DFT results

[PBEsol] Al3 Ga1 In2 N6 [Cm, no. 8], Va_{In}^{0} (site 2 of 2), 36-atom simulation cell: mean outward shift of the defect site's first shell of neighbours = 0.066 Å, largest shift of a host atom = 0.125 Å